r2SCAN gives Bi at the Te position (site 4 of 7) in Cd2Hg4ZnTe7 (Cm, No. 8) (1 in 21) a substitution energy of 2.05 eV.
PET-OMat-S (machine-learned potential) predicts that RuNiCu4 (P4/mmm, No. 123) has a volume of 12.0 Å³ per atom.